| formula | symmetry | case | theory | remark | result |
|---|---|---|---|---|---|
| AlAs4In3 | P-43m | electron self-trapping | r²SCAN+rVV10 | no self-trapped carrier was found | polaron stabilization energy 0.00 eV |
| Ba3O7Sr4 | Immm | small hole polaron | r2SCAN | - | polaron stabilization energy 0.36 eV; level position above the VBM 1.01 eV; structural distortion energy ΔE_dist 0.65 eV |
| antiperovskite Ca3OSn | Pm-3m | electron self-trapping | r2SCAN | no self-trapped carrier was found | polaron stabilization energy 0.00 eV |
| Ca3Ge2P4 | P21/c | self-trapped hole | r2SCAN | no self-trapped carrier was found | polaron stabilization energy 0.00 eV |
| F7PSn | P1 | small hole polaron | r²SCAN+rVV10 | - | polaron stabilization energy 1.52 eV; level position above the VBM 3.73 eV; structural distortion energy ΔE_dist 2.21 eV; activation energy for hopping 0.78 eV |
| BaDy2O5Pd | P4/mbm | small hole polaron | r2SCAN | - | polaron stabilization energy 0.41 eV; level position above the VBM 1.10 eV; structural distortion energy ΔE_dist 0.69 eV; activation energy for hopping 0.24 eV |
| HP3-S2Si | - | electron self-trapping | r2SCAN | - | polaron stabilization energy 0.12 eV; trap level below the conduction band edge 1.33 eV; structural distortion energy ΔE_dist 1.21 eV; activation energy for hopping 0.12 eV |
| chalcopyrite AlAs2In | - | electron self-trapping | r²SCAN+rVV10 | no self-trapped carrier was found | polaron stabilization energy 0.00 eV |
| CaLu2O4 | Pnma | self-trapped electron | r2SCAN | - | polaron stabilization energy 0.15 eV; trap level below the conduction band edge 1.33 eV; structural distortion energy ΔE_dist 1.18 eV |
| Hf3O12Y4 | P-1 | small hole polaron | r2SCAN | - | polaron stabilization energy 0.72 eV; level position above the VBM 1.93 eV; structural distortion energy ΔE_dist 1.21 eV; activation energy for hopping 0.35 eV |
| InO | I4/mmm | small hole polaron | r2SCAN | no self-trapped carrier was found | polaron stabilization energy 0.00 eV |
| LaBi3Te6 | P21/m | self-trapped hole | r²SCAN+rVV10 | no self-trapped carrier was found | polaron stabilization energy 0.00 eV |